Simulation summary

the gas-phase reaction Bi(NEtMe)3 → BiH(NEtMe)2 + MeN=CHMe | ωB97M-V//PBE0-D3(BJ) (remark: not checked against measurements) | one-step enthalpy of the transition state relative to the reactants at 298 K: 195.2 kJ mol⁻¹ | activation Gibbs energy ΔG‡ at 298 K and 1 bar for a single step: 195 kJ mol⁻¹ | activation Gibbs energy ΔG‡ at 500 K and 1 bar for a single step: 195 kJ mol⁻¹ | activation Gibbs energy ΔG‡ at 700 K and 1 bar for a single step: 194 kJ mol⁻¹
wurtzite Al0.67Sc0.33N(0001) capacitor with short-circuited Pt(111) electrodes, 8 cation planes thick, ordered alloy with zigzag chains of the rarer cation, at -1% biaxial strain, fcc Pt strained to fit the film, abrupt single-domain model | r2SCAN+rVV10 (remark: not checked against measurements) | fraction of the bulk out-of-plane polarization retained at the center of the film: 101 %